r2SCAN run on PtMgTe₂ (C2/m), ISPIN = 1 finished: ΔE_f = -0.6 eV/atom
r2SCAN run on Mg₃B₂N₄ (I4̄) finished: magnetic moment per atom = 0.0 μB per atom
r2SCAN run on MnLa₃N₅ (I4/mcm) finished: bulk modulus B_0 = 137 GPa
r²SCAN+U+rVV10 run on molybdenum(IV) fluoride (I4/mmm) finished: ΔE_f = -2.7 eV/atom
r2SCAN run on GaCoGe₂ (R3̄m) finished: ρ = 6.84 g cm⁻³, energy relative to competing phases = 94 meV/atom, cohesive energy = 3.84 eV/atom, N(E_F) = 0.30 per eV per atom
r2SCAN run on Ti₂Si(312) slab (I4/mcm) finished: workfunction = 3.9 eV
r²SCAN+rVV10 run on MgSb₄Te₄ (R3̄m) finished: ΔE_f = -0.3 eV/atom
r2SCAN run on Mg2Cr5C3 (P21/m) finished: highest magnetic moment on any atom = 2.92 μ_B
r2SCAN run on In₂Pt₅Ni (I4/mmm) finished: ρ = 16.67 g cm⁻³, energy relative to competing phases = 27 meV/atom, cohesive energy = 5.12 eV/atom, N(E_F) = 0.61 per eV per atom
r2SCAN run on Zn3BN3 (P63/mmc) finished: ΔE_f = -0.3 eV/atom
r2SCAN run on Nb₂Ti₃Sb (Pmm2) finished: ρ = 6.92 g cm⁻³, energy relative to competing phases = 15 meV/atom, cohesive energy = 5.19 eV/atom, N(E_F) = 0.89 per eV per atom
r2SCAN run on Rh₅Co₄Zr (P4/m) finished: ρ = 10.28 g cm⁻³, energy relative to competing phases = 117 meV/atom, cohesive energy = 5.37 eV/atom, N(E_F) = 0.75 per eV per atom
r2SCAN run on Mn2IrPd4Zn5 (P4/mmm) finished: magnetic moment per atom = 0.0 μB per atom
r2SCAN run on BeCd₄O₅ (P1) finished: ρ = 7.09 g cm⁻³, energy relative to competing phases = 150 meV/atom, cohesive energy = 3.68 eV/atom
r²SCAN+rVV10 run on Al2TiS4 (Fd-3m) finished: V/N = 19 A^3/atom
HSE06 run on rock-salt SrSe (Fm-3m) finished: calculated bandgap energy = 3.1 eV [expt.: optical gap = 3.73 eV (NaCl type, 300 K, absorption edge)]